{"compound": "HfPb₂SiO₈", "space_group": "No. 119", "method": "DFT (PBEsol)", "elastic constant C44 [GPa]": -3.87}
{"compound": "Cd₂Zn₃S₂Se₃", "space_group": "No. 44", "system": "+1.5% biaxial strain parallel to (001)", "method": "DFT (PBEsol)", "volume [Å³ per atom]": 23.4}
{"compound": "AlPSiS", "space_group": "No. 156", "method": "HSE06+D3(BJ)", "mean electron effective mass [electron masses]": 0.45}
{"compound": "HfIn2", "space_group": "P4/mmm", "method": "DFT (PBEsol)", "remark": "doubtful: two programs disagree under PBEsol", "resistivity from phonons at 300 K (in the basal plane) [μΩ cm]": 13.40}